DFT results

When SiH3CH3 on the Si-terminated CoSi2(111) surface with a precoverage of 3.4 EtCp per nm² (supercell area of 1.49 nm²) is calculated with rev-vdW-DF2 (remark: the layer has a lower arrangement that the search missed), the intra-adsorbate C–H bond length is 1.10 Å, the intra-adsorbate C–Si bond length is 1.88 Å and the maximum Si-H bond length within the adsorbate is 1.50 Å.